Computed values

At the r²SCAN level, trigonal Sm2O2(CN2) (space group P-3m1) shows a formation enthalpy of -2.3 eV per atom.
According to r²SCAN, rhombohedral CdGa4As4S (space group R3m) has a formation enthalpy of -0.5 eV per atom.